DFT results

Sc5Ag4Cd [P4/mmm] was studied in OFR2 (remark: doubtful: the average over energy may be far from the value at the Fermi level itself, and can even change the other way), where its electronic DOS in a window of about ±0.2 eV centered on the Fermi energy equals 0.792 states/eV per atom.
Within PBEsol+DMFT, BaPd2Sb2 [I4/mmm] is found to have a largest long-lived d-shell local moment in the paramagnetic state of 0.019 μB, a maximum instantaneous local moment of a d shell of 0.652 μB and a m*/m_band of 1.014.
Within r²SCAN-L, Co2C [Pnnm] (uniaxial [100] strain of -2.25%) (remark: doubtful: the average over energy may be far from the value at the Fermi level itself, and can even change the other way) is found to have an electronic DOS in a window of about ±0.2 eV centered on the Fermi energy of 0.894 states/eV per atom.
Within HSE06+D3(BJ), SiH2F2 [C2/c] is found to have a calculated direct band gap of 8.075 eV.